Formula, Symmetry, Case, Method, Remark, EA [eV]
PbSiO4, "Pmn21, No. 31", "(1 0 0) slab, 7.5 Å thick film", DFT-PBE, -, 6.27
SiO2, -, "slab model of the (010) surface, approx. thickness 9 Å, Se instead of the outermost O", DFT (LDA), -, 5.33
Sb2S2BrI, Pmn21, "sheet, 2 layers", PBE+D3(BJ), -, 3.97
NaGaO2, -, freestanding sheet, DFT-PBEsol, doubtful, 1.20
InGaSb2, P3m1, "(11-20) surface, 8.9 Å film", DFT-PBEsol, -, 3.87
ordered W0.5Mo0.5S0.5Se1.5, "Cm, No. 8", "freestanding sheet, thickness of 2 layers", DFT-HSE06, doubtful, 4.05
Mg2CdO3, "Immm, No. 71", "(0 1 0) slab, 6.7 Å thick film", DFT-PBE, -, 3.07
HfZrPtS6, -, "V_Hf^{×} defect in a sheet, 36 atoms per supercell", r²SCAN+rVV10, -, 6.62